Relaxed structures from a DFT study of interstitial Fe in MgZnSe2 (P-4m2)

They can include metastable forms and reference structures, such as a clean host or a free molecule. Learned potentials proposed many of the starting structures, and made any amorphous part.

A periodic cell (1 Fe, 12 Mg, 24 Se and 12 Zn atoms, charge +4, net moment 2 μB), relaxed in DD-RSH-CAM:
49
Lattice="-4.0806 -8.1612 -5.8158 4.0806 -8.1612 5.8158 -8.1612 4.0806 5.8158" pbc="T T T"
Zn -6.205 -6.136 -2.864
Zn -2.024 -6.121 -2.779
Se -2.08 -12.248 -1.525
Se -6.108 -8.183 -1.523
Se -2.05 -8.182 -1.509
Se -6.058 -4.091 -1.534
Se -2.02 -4.058 -1.504
Mg -0.122 -12.119 0.014
Mg -4.085 -8.167 -0.006
Mg -0.026 -8.145 0.001
Mg -8.021 -4.199 0.011
Mg -4.049 -4.102 0.001
Mg -0.09 -0.133 0.007
Se 0.017 -14.289 1.477
Se -4.063 -10.204 1.515
Se -0.01 -10.146 1.548
Se -8.159 -6.19 1.544
Se -4.077 -6.134 1.533
Se -0.001 -6.117 1.531
Se -0.004 -2.108 1.545
Se -8.155 -2.03 1.47
Se -4.093 -2.048 1.507
Zn -6.119 -10.199 2.77
Zn -6.114 -6.005 2.841
Zn -2.052 -10.188 2.909
Zn 2.022 -10.198 2.895
Zn -10.206 -6.126 2.896
Zn -2.035 -6.108 2.887
Zn 2.027 -6.12 2.891
Zn -2.057 -2.061 2.879
Zn -6.017 -2.038 2.988
Se 2.022 -8.161 4.297
Se -2.013 -8.141 4.298
Se -6.159 -4.073 4.319
Se -2.071 -4.081 4.315
Se -6.113 0.007 4.31
Se -6.093 -12.237 4.36
Se -6.129 -8.168 4.36
Fe -6.118 -10.202 5.821
Mg 0.005 -8.16 5.812
Mg -3.979 -8.016 5.821
Mg -4.108 -4.06 5.788
Mg -0.026 -4.069 5.795
Mg -8.144 -0.021 5.8
Mg -4.064 -0.021 5.786
Se 0.01 -6.11 7.319
Se -4.105 -2.041 7.337
Se -4.083 -6.042 7.374
Zn -2.023 -6.221 8.645

A periodic cell (1 Fe, 12 Mg, 24 Se and 12 Zn atoms, charge +4, net moment 4 μB), relaxed in DD-RSH-CAM:
49
Lattice="-4.0806 -8.1612 -5.8158 4.0806 -8.1612 5.8158 -8.1612 4.0806 5.8158" pbc="T T T"
Zn -2.045 -10.211 -2.907
Zn -6.264 -6.15 -2.833
Zn -2.029 -6.129 -2.721
Se -6.038 -4.092 -1.557
Se -2.089 -12.236 -1.521
Se -6.105 -8.195 -1.546
Se -2.048 -8.193 -1.501
Se -2.023 -4.062 -1.501
Mg -0.16 -12.073 0.015
Mg -4.087 -8.175 -0.019
Mg -0.03 -8.127 0.002
Mg -7.974 -4.242 0.012
Mg -4.04 -4.119 0.004
Mg -0.129 -0.19 -0.003
Se 0.085 -14.296 1.427
Se -8.214 -2.033 1.426
Se -4.06 -10.195 1.505
Se -8.157 -6.197 1.541
Se -4.079 -6.156 1.519
Se -4.101 -2.051 1.467
Se -0.009 -10.125 1.558
Se 0.002 -6.115 1.558
Se -0.008 -2.13 1.556
Zn -6.132 -10.199 2.717
Zn -6.112 -5.956 2.802
Zn -2.051 -10.177 2.902
Zn 2.021 -10.195 2.924
Zn -2.041 -6.091 2.876
Zn 2.046 -6.111 2.922
Zn -2.079 -2.072 2.858
Zn -5.938 -2.04 3.03
Se 2.014 -8.157 4.293
Se -2.014 -8.131 4.298
Se -6.158 -4.078 4.322
Se -2.089 -4.079 4.311
Se -6.113 0.006 4.316
Se -6.091 -12.171 4.403
Se -6.125 -8.236 4.411
Fe -6.105 -10.204 5.82
Mg 0.013 -8.145 5.808
Mg -3.946 -7.967 5.849
Mg -4.111 -4.055 5.819
Mg -0.036 -4.048 5.781
Mg -8.155 -0.037 5.799
Mg -4.051 -0.027 5.796
Se 0.008 -6.086 7.298
Se -4.115 -2.033 7.318
Se -4.084 -6.029 7.394
Zn -2.015 -6.278 8.611

A periodic cell (1 Fe, 12 Mg, 24 Se and 12 Zn atoms, charge -4), relaxed in DD-RSH-CAM:
49
Lattice="-4.0806 -8.1612 -5.8158 4.0806 -8.1612 5.8158 -8.1612 4.0806 5.8158" pbc="T T T"
Zn -6.523 -6.072 -2.626
Se -1.983 -8.047 -1.569
Se -2.06 -4.143 -1.558
Se -1.847 -12.247 -1.45
Se -6.154 -8.202 -1.332
Se -6.305 -4.017 -1.29
Mg -4.063 -4.047 -0.066
Mg -3.887 -12.378 0.026
Mg -0.023 -8.165 -0.007
Mg -3.953 -8.12 -0.048
Mg -0.087 -4.071 -0.002
Mg -8.552 -3.599 0.115
Mg -8.155 -8.063 0.206
Mg -11.927 -3.894 0.285
Se -3.964 -10.235 1.377
Se -8.202 -5.877 1.425
Se -3.994 -6.071 1.483
Se -0.721 -14.218 1.599
Se -0.056 -10.152 1.583
Se 0.06 -6.122 1.552
Se -3.864 -2.074 1.58
Se 0.113 -2.051 1.566
Se -7.613 -1.954 1.813
Zn -10.261 -1.938 1.778
Zn -6.03 -10.271 2.678
Zn -6.143 -5.937 2.73
Zn -2.1 -10.233 3.021
Zn 1.999 -10.215 2.99
Zn -1.982 -6.188 2.966
Zn 2.13 -6.163 3.037
Zn -10.097 -6.079 3.027
Zn -1.87 -2.026 2.981
Zn -5.755 -2.004 3.202
Se -6.229 -8.086 3.864
Se -6.255 -12.378 3.994
Se -2.106 -8.178 4.397
Se 2.15 -8.191 4.425
Se -6.015 -4.149 4.425
Se -1.92 -4.119 4.373
Se -6.071 0.092 4.489
Fe -6.297 -10.171 5.21
Mg -4.432 -8.589 5.802
Mg 0.026 -8.227 5.819
Mg -3.973 -4.227 5.886
Mg -7.814 -8.249 6.068
Se -4.297 -6.342 7.179
Se -4.133 -2.103 7.242
Se -0.223 -6.227 7.347
Zn -2.331 -6.312 8.567

A periodic cell (1 Fe, 12 Mg, 24 Se and 12 Zn atoms, charge -4), relaxed in DD-RSH-CAM:
49
Lattice="-4.0806 -8.1612 -5.8158 4.0806 -8.1612 5.8158 -8.1612 4.0806 5.8158" pbc="T T T"
Zn -6.555 -6.091 -2.592
Se -1.996 -8.015 -1.588
Se -2.026 -4.162 -1.596
Se -1.981 -12.213 -1.516
Se -6.166 -8.22 -1.31
Se -6.266 -3.998 -1.31
Mg -4.027 -4.041 -0.101
Mg -3.964 -12.35 0.044
Mg -0.022 -8.179 -0.03
Mg -3.963 -8.125 -0.047
Mg -0.065 -4.049 -0.002
Mg -8.423 -3.683 0.125
Mg -8.132 -8.095 0.258
Se -4.021 -10.22 1.413
Se -3.98 -6.053 1.443
Se -0.074 -10.234 1.484
Se 0.059 -6.123 1.522
Se -8.166 -5.899 1.461
Se 0.084 -1.979 1.507
Se -3.835 -2.081 1.552
Se -0.648 -14.256 1.758
Se -7.583 -1.919 1.779
Zn -10.238 -1.956 1.939
Zn -6.094 -5.865 2.762
Zn -6.042 -10.262 2.854
Zn 1.964 -10.275 2.898
Zn -1.981 -6.153 2.92
Zn -2.076 -10.238 2.959
Zn -10.139 -6.015 2.961
Zn -1.851 -2.012 2.976
Zn -5.714 -2.006 3.176
Se -6.196 -7.867 4.041
Se -6.188 -12.585 4.159
Se -2.09 -8.164 4.325
Se 2.044 -8.232 4.331
Se -6.003 -4.076 4.444
Se -1.947 -4.11 4.353
Se -6.032 0.005 4.533
Fe -6.266 -10.19 5.294
Mg -4.305 -8.481 5.766
Mg -0.013 -8.241 5.813
Mg -8.084 -11.992 5.912
Mg -8.05 -8.371 5.902
Mg -3.971 -4.203 5.895
Se -4.241 -6.313 7.207
Se -0.211 -6.235 7.329
Se -4.075 -2.119 7.317
Zn -2.293 -6.396 8.64
Zn -6.031 -2.077 8.83

A periodic cell (1 Fe, 12 Mg, 24 Se and 12 Zn atoms, charge -3, net moment 1 μB), relaxed in DD-RSH-CAM with forces of up to 0.10 eV/Å left:
49
Lattice="-4.0806 -8.1612 -5.8158 4.0806 -8.1612 5.8158 -8.1612 4.0806 5.8158" pbc="T T T"
Mg -3.972 -8.174 -5.622
Zn -6.486 -6.105 -2.783
Se -1.989 -8.017 -1.627
Se -2.048 -4.182 -1.619
Se -1.916 -12.217 -1.448
Se -6.145 -8.18 -1.413
Se -6.282 -4.058 -1.41
Mg -3.974 -8.1 -0.084
Mg -4.072 -4.068 -0.119
Mg -3.972 -12.322 0.022
Mg -0.07 -4.117 -0.03
Mg -8.463 -3.755 0.06
Mg -8.114 -8.13 0.184
Se -4.021 -10.186 1.395
Se -8.173 -5.941 1.416
Se -0.572 -14.273 1.513
Se -4.017 -6.063 1.451
Se -3.823 -2.085 1.496
Se -0.068 -10.096 1.575
Se 0.054 -6.125 1.554
Se 0.103 -2.128 1.575
Se -7.559 -1.979 1.664
Zn -10.148 -1.988 2.115
Zn -6.137 -5.868 2.753
Zn -2.014 -6.155 2.933
Zn -5.899 -10.214 2.987
Zn -2.113 -10.207 2.976
Zn 1.995 -10.222 2.958
Zn -10.086 -6.075 2.979
Zn -1.886 -2.049 2.981
Zn -5.71 -2.024 3.1
Se -6.285 -12.531 4.146
Se -6.251 -7.879 4.08
Se -2.145 -8.157 4.356
Se 2.074 -8.195 4.377
Se -5.999 -4.065 4.427
Se -1.977 -4.112 4.367
Se -6.047 -0.022 4.481
Fe -6.357 -10.197 5.477
Mg -4.375 -8.45 5.8
Mg -0.033 -8.217 5.801
Mg -8.176 -4.045 5.769
Mg -3.986 -4.142 5.943
Mg -7.968 -8.128 6.03
Se -4.267 -6.288 7.212
Se -0.251 -6.205 7.313
Se -3.99 -2.072 7.403
Zn -2.318 -6.393 8.633
Zn -6.026 -2.051 8.823

A periodic cell (1 Fe, 12 Mg, 24 Se and 12 Zn atoms, charge +4, net moment 4 μB), relaxed in DD-RSH-CAM:
49
Lattice="-4.0806 -8.1612 -5.8158 4.0806 -8.1612 5.8158 -8.1612 4.0806 5.8158" pbc="T T T"
Zn -6.305 -6.143 -2.787
Zn -2.019 -6.13 -2.734
Se -6.02 -4.083 -1.553
Se -2.082 -12.23 -1.5
Se -6.086 -8.193 -1.546
Se -2.043 -8.186 -1.49
Se -2.013 -4.066 -1.492
Mg -0.147 -12.065 0.028
Mg -8.088 -8.182 0.005
Mg -4.087 -8.167 -0.006
Mg -0.02 -8.118 -0.003
Mg -7.95 -4.231 0.022
Mg -4.031 -4.123 0.014
Mg -0.109 -0.193 0.001
Se 0.098 -14.296 1.428
Se -8.204 -2.028 1.436
Se -4.049 -10.185 1.509
Se -4.051 -6.153 1.522
Se -4.069 -2.049 1.46
Se 0 -10.107 1.574
Se -8.134 -6.184 1.558
Se 0.009 -6.111 1.596
Se 0.016 -2.142 1.563
Zn -6.109 -10.191 2.741
Zn -6.077 -5.913 2.79
Zn -2.053 -10.166 2.919
Zn 2.03 -10.192 2.933
Zn -10.183 -6.128 2.916
Zn -2.045 -6.088 2.933
Zn -2.059 -2.074 2.875
Zn -5.848 -2.043 3.072
Se 2.025 -8.154 4.311
Se -2.002 -8.135 4.309
Se -2.073 -4.065 4.316
Se -6.079 0.004 4.343
Se -6.071 -12.164 4.416
Se -6.114 -8.229 4.427
Se -6.129 -4.074 4.353
Fe -6.089 -10.199 5.83
Mg 0.014 -8.142 5.82
Mg -4.07 -4.055 5.842
Mg -0.042 -4.032 5.796
Mg -8.138 -0.043 5.789
Mg -3.928 -7.964 5.853
Se 0.015 -6.078 7.294
Se -4.095 -2.03 7.337
Se -4.075 -6.035 7.41
Zn -2.001 -6.316 8.598
Zn -6.089 -2.021 8.746

A periodic cell (1 Fe, 12 Mg, 24 Se and 12 Zn atoms, charge -1, net moment 1 μB), relaxed in DD-RSH-CAM with forces of up to 0.11 eV/Å left:
49
Lattice="-4.0806 -8.1612 -5.8158 4.0806 -8.1612 5.8158 -8.1612 4.0806 5.8158" pbc="T T T"
Fe -3.065 -8.163 -3.38
Zn -6.262 -6.002 -2.863
Se -6.018 -8.169 -1.586
Se -2.004 -12.269 -1.529
Se -2.096 -4.055 -1.51
Se -6.381 -4.088 -1.359
Se -1.991 -8.132 -1.187
Mg -8.045 -8.18 -0.079
Mg -4.214 -4.103 -0.076
Mg -4.045 -12.231 -0.028
Mg -4.102 -8.135 0.113
Mg -8.907 -4.087 0.539
Se -0.184 -2.005 1.331
Se -0.287 -14.326 1.4
Se -0.03 -10.287 1.52
Se -4.062 -10.226 1.509
Se -7.884 -6.229 1.465
Se -4.007 -6.059 1.54
Se 0.076 -6.058 1.467
Se -4.088 -2.064 1.459
Se -7.953 -1.924 1.48
Zn -2.075 -2.072 2.844
Zn -10.016 -1.929 2.85
Zn -6.091 -10.205 2.872
Zn 2.015 -10.234 2.871
Zn -9.937 -6.209 2.857
Zn -1.941 -6.1 2.866
Zn -6.025 -2.023 2.944
Zn -2.054 -10.325 2.978
Zn -5.982 -6.122 2.977
Se -6.155 -12.267 4.169
Se -1.975 -8.161 4.222
Se 1.974 -8.162 4.177
Se -6.078 -8.199 4.328
Se -6.085 -4.07 4.347
Se -2.006 -4.074 4.293
Se -6.069 0.03 4.322
Mg -3.982 -8.145 5.737
Mg -8.172 0.017 5.735
Mg -8.141 -8.207 5.799
Mg 0.022 -8.18 5.785
Mg -4.027 -4.084 5.815
Mg -8.063 -4.11 5.931
Se -4.119 -6.14 7.271
Se -0.068 -6.134 7.256
Se -4.039 -2.027 7.271
Zn -2.077 -6.155 8.645
Zn -6.068 -2.017 8.679
Mg -4.13 -4.06 11.435

A periodic cell (1 Fe, 12 Mg, 24 Se and 12 Zn atoms, charge -1, net moment 3 μB), relaxed in DD-RSH-CAM:
49
Lattice="-4.0806 -8.1612 -5.8158 4.0806 -8.1612 5.8158 -8.1612 4.0806 5.8158" pbc="T T T"
Fe -3.253 -8.164 -3.419
Zn -6.309 -5.982 -2.853
Se -1.991 -12.107 -1.628
Se -6.026 -8.177 -1.607
Se -2.09 -4.2 -1.617
Se -6.375 -4.079 -1.357
Se -2.033 -8.112 -1.132
Mg -4.002 -12.203 -0.068
Mg -8.042 -8.203 -0.063
Mg -4.184 -4.127 -0.122
Mg 0.074 -8.185 0.142
Mg -4.145 -8.131 0.152
Mg -8.979 -4.088 0.67
Se -0.313 -14.294 1.425
Se -7.764 -6.227 1.419
Se -4.077 -2.081 1.432
Se -0.212 -2.058 1.361
Se -7.84 -1.935 1.443
Se -0.03 -10.286 1.532
Se -4.079 -10.238 1.522
Se 0.093 -6.046 1.482
Se -3.989 -6.04 1.552
Zn -9.835 -5.968 2.722
Zn -9.91 -2.147 2.728
Zn 2.008 -10.279 2.894
Zn -6.091 -10.227 2.909
Zn -1.928 -6.097 2.866
Zn -2.111 -2.112 2.858
Zn -2.063 -10.328 2.977
Zn -5.943 -6.132 3.014
Zn -5.978 -2.013 2.969
Se -6.143 -12.279 4.225
Se -1.98 -8.158 4.215
Se 1.962 -8.152 4.178
Se -2.014 -4.09 4.32
Se -6.062 0.04 4.343
Se -6.072 -8.212 4.361
Se -6.101 -4.068 4.366
Mg -8.218 -0.019 5.695
Mg -8.18 -8.176 5.77
Mg 0.004 -8.174 5.788
Mg -3.97 -8.13 5.752
Mg -4.043 -4.092 5.834
Se -0.082 -6.11 7.238
Se -4.124 -6.137 7.3
Se -4.03 -2.04 7.3
Zn -2.076 -6.141 8.661
Zn -6.061 -1.955 8.703
Mg -4.147 -4.073 11.428

A periodic cell (12 Mg, 24 Se and 12 Zn atoms), relaxed in HSE06:
48
Lattice="-4.0806 -8.1612 -5.8158 4.0806 -8.1612 5.8158 -8.1612 4.0806 5.8158" pbc="T T T"
Zn -2.047 -10.206 -2.918
Zn -6.153 -6.123 -2.914
Zn -2.055 -6.123 -2.92
Se -2.049 -12.247 -1.53
Se -6.138 -8.169 -1.536
Se -2.051 -8.165 -1.532
Se -6.145 -4.076 -1.535
Se -2.059 -4.08 -1.534
Mg -0.01 -12.241 -0.014
Mg -4.096 -8.164 -0.021
Mg -8.182 -4.088 -0.01
Mg -4.105 -4.08 -0.017
Mg -0.018 -4.083 -0.015
Se -0.015 -14.281 1.51
Se -4.099 -10.205 1.499
Se -0.02 -10.2 1.505
Se -8.171 -6.129 1.51
Se -4.094 -6.125 1.497
Se -0.015 -6.123 1.505
Se -8.171 -2.04 1.509
Se -4.095 -2.041 1.505
Se -0.013 -2.045 1.509
Zn -6.135 -10.204 2.894
Zn -2.065 -10.201 2.887
Zn 2.018 -10.199 2.898
Zn -6.125 -6.125 2.891
Zn -2.056 -6.124 2.887
Zn 2.026 -6.122 2.889
Zn -6.124 -2.043 2.904
Zn -2.052 -2.046 2.893
Se -6.145 -12.243 4.285
Se -6.133 -8.161 4.28
Se -2.059 -8.161 4.279
Se 2.022 -8.157 4.284
Se -6.128 -4.087 4.28
Se -2.055 -4.086 4.277
Se -6.139 0 4.283
Mg -4.091 -8.159 5.802
Mg -0.023 -8.161 5.805
Mg 4.056 -8.166 5.808
Mg -8.167 -4.079 5.797
Mg -4.09 -4.082 5.801
Mg -0.016 -4.085 5.798
Mg -4.095 -0.002 5.799
Se -4.101 -6.119 7.328
Se -0.022 -6.122 7.32
Se -4.09 -2.043 7.322
Zn -2.063 -6.121 8.711

A periodic cell (12 Mg, 24 Se and 12 Zn atoms), relaxed in DD-RSH-CAM with forces of up to 0.13 eV/Å left:
48
Lattice="-4.0806 -8.1612 -5.8158 4.0806 -8.1612 5.8158 -8.1612 4.0806 5.8158" pbc="T T T"
Zn -6.151 -6.122 -2.943
Zn -2.061 -6.119 -2.924
Se -2.054 -12.247 -1.522
Se -6.135 -8.161 -1.539
Se -2.052 -8.165 -1.522
Se -6.148 -4.078 -1.547
Se -2.068 -4.07 -1.519
Mg -0.01 -12.246 -0.015
Mg -4.1 -8.157 -0.031
Mg -8.185 -4.081 -0.02
Mg -4.119 -4.081 -0.031
Mg -0.02 -4.074 -0.023
Se -0.029 -14.283 1.501
Se -4.118 -10.199 1.48
Se -0.018 -10.201 1.479
Se -8.169 -6.13 1.491
Se -4.098 -6.124 1.481
Se -0.017 -6.119 1.476
Se -8.179 -2.046 1.495
Se -4.098 -2.043 1.479
Se -0.007 -2.036 1.493
Zn -6.148 -10.203 2.898
Zn -2.074 -10.196 2.865
Zn 2.006 -10.189 2.894
Zn -10.203 -6.128 2.897
Zn -6.127 -6.126 2.89
Zn -2.054 -6.122 2.88
Zn 2.015 -6.123 2.89
Zn -6.129 -2.041 2.889
Zn -2.051 -2.047 2.882
Se -6.147 -12.244 4.298
Se -6.131 -8.155 4.29
Se -2.068 -8.162 4.276
Se 2.006 -8.156 4.301
Se -6.126 -4.084 4.288
Se -2.052 -4.087 4.285
Se -6.141 -0.001 4.295
Mg -4.096 -8.168 5.798
Mg -0.041 -8.163 5.798
Mg 4.05 -8.16 5.805
Mg -8.163 -4.078 5.786
Mg -4.086 -4.076 5.795
Mg -0.015 -4.085 5.795
Mg -4.094 0 5.79
Se -4.108 -6.113 7.306
Se -0.039 -6.12 7.303
Se -4.106 -2.036 7.303
Zn -2.082 -6.117 8.715

A periodic cell (1 Fe, 12 Mg, 24 Se and 12 Zn atoms, charge +1, net moment 3 μB), relaxed in HSE06 with forces of up to 0.14 eV/Å left:
49
Lattice="-4.0806 -8.1612 -5.8158 4.0806 -8.1612 5.8158 -8.1612 4.0806 5.8158" pbc="T T T"
Zn -6.12 -6.126 -2.899
Se -2.075 -4.044 -1.587
Se -6.14 -8.157 -1.511
Se -2.043 -8.08 -1.51
Se -6.115 -4.08 -1.545
Se -1.967 -12.052 -1.378
Mg -4.095 -8.158 -0.01
Mg -8.139 -4.078 -0.019
Mg -4.082 -4.062 -0.035
Mg -4.082 -12.199 0.109
Se -0.165 -6.191 1.362
Se -0.003 -14.36 1.529
Se 0.007 -10.202 1.513
Se -8.17 -6.11 1.511
Se -4.158 -6.103 1.475
Se -8.153 -2.043 1.497
Se -4.089 -2.019 1.47
Se -4.087 -10.15 1.556
Se -0.006 -2.124 1.556
Zn -2.029 -10.203 2.906
Zn -2.175 -6.201 2.852
Zn -6.148 -6.124 2.905
Zn -10.146 -5.981 2.92
Fe 0.431 -4.504 2.906
Zn -10.185 -2.007 2.872
Zn -6.115 -2.032 2.866
Zn -2.11 -1.982 2.891
Zn -6.102 -10.203 2.954
Se -1.96 -4.086 4.222
Se -6.106 -12.262 4.295
Se -6.112 -8.153 4.302
Se -2.034 -8.163 4.283
Se 2.069 -8.189 4.301
Se -6.05 -4.07 4.258
Se -6.107 -0.008 4.267
Mg -8.105 -4.195 5.705
Mg -8.19 -0.008 5.679
Mg -4.063 -8.167 5.806
Mg 0.006 -8.125 5.789
Mg -4.023 -4.102 5.786
Mg -4.103 0.008 5.819
Mg -8.123 4.023 5.813
Mg -8.045 -8.216 5.915
Se -4.047 -6.118 7.307
Se 0.015 -6.122 7.336
Se -4.021 -2.055 7.307
Zn -6.094 -6.102 8.664
Zn -2.023 -6.126 8.711
Zn -5.979 -2.156 8.708

A periodic cell (1 Fe, 12 Mg, 24 Se and 12 Zn atoms, net moment 2 μB), relaxed in HSE06 with forces of up to 0.16 eV/Å left:
49
Lattice="-4.0806 -8.1612 -5.8158 4.0806 -8.1612 5.8158 -8.1612 4.0806 5.8158" pbc="T T T"
Zn -5.973 -6.013 -2.807
Zn -2.193 -5.991 -2.791
Fe -4.067 -7.667 -2.74
Se -2.076 -12.297 -1.564
Se -6.133 -8.353 -1.513
Se -2.011 -8.334 -1.493
Se -6.181 -3.991 -1.476
Se -2.002 -3.959 -1.478
Mg -4.093 -4.182 -0.075
Mg -4.05 -12.29 0.05
Mg -4.081 -8.144 0.035
Mg -8.22 -4.032 0.052
Se 0.001 -14.249 1.197
Se -4.074 -10.211 1.515
Se -0.011 -10.19 1.509
Se -8.123 -6.137 1.484
Se -4.05 -6.127 1.548
Se -0.021 -6.076 1.496
Se -4.135 -2.133 1.492
Se -8.269 -2.034 1.619
Se -0.018 -1.926 1.564
Zn -6.113 -10.222 2.891
Zn -2.053 -10.166 2.909
Zn -10.135 -6.222 2.878
Zn -2.024 -6.172 2.939
Zn -6.093 -6.12 2.898
Zn -2.146 -2.197 2.906
Zn -6.162 -2.06 2.899
Se -6.093 -12.282 4.244
Se 1.97 -8.182 4.234
Se -6.093 -8.165 4.255
Se -2.029 -8.177 4.339
Se -2.006 -4.164 4.331
Se -6.122 -4.095 4.299
Se -6.105 -0.014 4.296
Mg -8.166 -8.04 5.689
Mg -4.095 -8.21 5.84
Mg -8.137 -4.051 5.838
Mg -4.07 -4.106 5.806
Mg -4.078 -0.031 5.822
Mg -8.123 0.081 5.838
Mg 0.018 -8.199 5.867
Se -4.044 -6.143 7.322
Se -4.084 -2.069 7.333
Se 0.116 -6.166 7.396
Zn -1.972 -6.159 8.684
Zn -6.106 -6.105 8.658
Zn -6.137 -2.074 8.69
Mg -4.105 -4.104 11.449

A periodic cell (1 Fe, 12 Mg, 24 Se and 12 Zn atoms, charge +1, net moment 3 μB), relaxed in HSE06 with forces of up to 0.13 eV/Å left:
49
Lattice="-4.0806 -8.1612 -5.8158 4.0806 -8.1612 5.8158 -8.1612 4.0806 5.8158" pbc="T T T"
Mg -4.084 -8.162 -5.788
Zn -2.08 -6.186 -2.901
Zn -6.11 -6.145 -2.882
Se -2.031 -12.223 -1.5
Se -6.148 -8.174 -1.5
Se -2.038 -8.155 -1.502
Se -6.128 -4.09 -1.532
Se -2.123 -3.937 -1.4
Mg -8.187 -4.21 -0.078
Mg -4.068 -12.244 0.014
Mg 0.004 -12.237 0.018
Mg -4.098 -8.177 0.005
Mg 0 -8.141 0.009
Mg -4.197 -4.124 0.092
Mg -0.019 -4.055 0.103
Se -7.998 -2.145 1.426
Se 0.008 -14.277 1.539
Se -4.089 -10.204 1.527
Se -0.021 -10.183 1.518
Se -8.164 -6.166 1.519
Se 0.009 -6.118 1.538
Se -3.997 -2.047 1.524
Se -4.08 -6.162 1.553
Se 0.025 -2.012 1.57
Zn -6.127 -10.191 2.885
Zn -2.058 -10.2 2.905
Zn -6.127 -6.155 2.908
Zn -10.18 -6.121 2.931
Zn -2.027 -6.123 2.92
Zn 2.046 -6.079 2.922
Zn -5.979 -2.148 2.902
Fe -8.459 -0.31 2.915
Zn 1.927 -10.069 2.968
Zn -2.002 -2.064 2.96
Se -6.164 -12.233 4.284
Se -6.138 -8.184 4.295
Se -2.013 -8.165 4.287
Se 2.035 -8.083 4.343
Se -6.114 -4.129 4.317
Se -2.037 -4.109 4.328
Se -6.176 -0.023 4.26
Mg -4.067 -8.198 5.732
Mg -0.01 -8.156 5.841
Mg -4.077 -4.127 5.83
Mg -4.1 -0.05 5.831
Se -4.096 -2.083 7.333
Se -4.112 -6.201 7.395
Se 0.018 -6.122 7.351
Zn -1.991 -6.076 8.719

A periodic cell (1 Fe, 12 Mg, 24 Se and 12 Zn atoms, charge +1, net moment 3 μB), relaxed in DD-RSH-CAM:
49
Lattice="-4.0806 -8.1612 -5.8158 4.0806 -8.1612 5.8158 -8.1612 4.0806 5.8158" pbc="T T T"
Zn -6.111 -6.13 -2.898
Se -2.109 -4.041 -1.609
Se -6.137 -8.168 -1.505
Se -2.051 -8.057 -1.511
Se -6.115 -4.083 -1.532
Se -2.012 -11.951 -1.29
Mg -4.094 -8.156 -0.014
Mg -8.136 -4.086 -0.018
Mg -4.085 -4.063 -0.033
Mg -4.099 -12.165 0.179
Se -0.26 -6.154 1.282
Se -0.01 -14.36 1.494
Se 0.012 -10.177 1.5
Se -8.177 -6.124 1.493
Se -4.192 -6.103 1.461
Se 0.007 -2.165 1.544
Se -8.148 -2.048 1.479
Se -4.082 -2.022 1.461
Se -4.081 -10.11 1.585
Zn -2.211 -6.217 2.844
Zn -10.193 -2.002 2.848
Zn -2.01 -10.196 2.92
Zn -6.166 -6.125 2.914
Zn -10.138 -5.955 2.921
Fe 0.457 -4.529 2.906
Zn -6.112 -2.04 2.866
Zn -2.1 -1.997 2.891
Zn -6.1 -10.197 2.974
Se -1.926 -4.106 4.23
Se -6.103 -12.268 4.315
Se -2.02 -8.156 4.308
Se 2.1 -8.227 4.333
Se -6.126 -8.146 4.332
Se -6.053 -4.071 4.281
Se -6.1 -0.013 4.276
Mg -8.219 0 5.613
Mg -8.122 -4.176 5.703
Mg -4.061 -8.171 5.804
Mg 0.027 -8.127 5.791
Mg -4.005 -4.119 5.767
Mg -4.097 -0.011 5.821
Mg -8.108 4.001 5.83
Mg -8.068 -8.193 5.918
Se -4.037 -6.123 7.288
Se 0.021 -6.125 7.328
Se -3.971 -2.086 7.273
Zn -6.087 -6.097 8.651
Zn -2.019 -6.128 8.711
Zn -5.928 -2.202 8.703

A periodic cell (1 Fe, 12 Mg, 24 Se and 12 Zn atoms, net moment 2 μB), relaxed in DD-RSH-CAM with forces of up to 0.14 eV/Å left:
49
Lattice="-4.0806 -8.1612 -5.8158 4.0806 -8.1612 5.8158 -8.1612 4.0806 5.8158" pbc="T T T"
Zn -6.001 -5.981 -2.809
Zn -2.163 -5.957 -2.795
Fe -4.064 -7.639 -2.708
Se -2.085 -12.296 -1.553
Se -6.143 -8.365 -1.49
Se -1.997 -8.35 -1.465
Se -1.978 -3.93 -1.453
Se -6.195 -3.962 -1.445
Mg -4.084 -4.193 -0.093
Mg -4.056 -12.297 0.047
Mg -4.08 -8.169 0.065
Mg -8.227 -4.031 0.058
Se -0.003 -14.254 1.139
Se -4.079 -10.231 1.513
Se -0.018 -10.2 1.492
Se -8.121 -6.141 1.469
Se -4.047 -6.129 1.53
Se -0.021 -6.076 1.479
Se -4.132 -2.146 1.472
Se -8.262 -2.026 1.602
Se -0.014 -1.921 1.554
Zn -6.121 -10.227 2.902
Zn -2.054 -10.159 2.915
Zn -10.131 -6.232 2.877
Zn -2.023 -6.17 2.936
Zn -6.09 -6.117 2.894
Zn -2.143 -2.207 2.904
Zn -6.151 -2.06 2.899
Se 1.961 -8.184 4.238
Se -6.091 -12.293 4.254
Se -6.09 -8.16 4.262
Se -2.011 -4.168 4.347
Se -6.119 -4.093 4.313
Se -6.101 -0.015 4.311
Se -2.028 -8.17 4.358
Mg -8.168 -8.041 5.676
Mg -4.097 -8.206 5.834
Mg -8.125 -4.058 5.846
Mg -4.073 -4.103 5.807
Mg -4.084 -0.037 5.829
Mg -8.11 0.084 5.846
Mg 0.019 -8.206 5.866
Se -4.046 -6.141 7.304
Se -4.088 -2.072 7.326
Se 0.11 -6.17 7.376
Zn -1.981 -6.165 8.681
Zn -6.111 -6.102 8.653
Zn -6.141 -2.074 8.692
Mg -4.109 -4.114 11.426
